Computed values

formula	space group	theory	remark	energy of mixing from NiCu4 and NiAg4 in the I4/m structure [meV/atom]
Ag₂Cu₂Ni	Cm	DFT (LDA)	doubtful: it includes the strain energy of another functional's geometry	70.83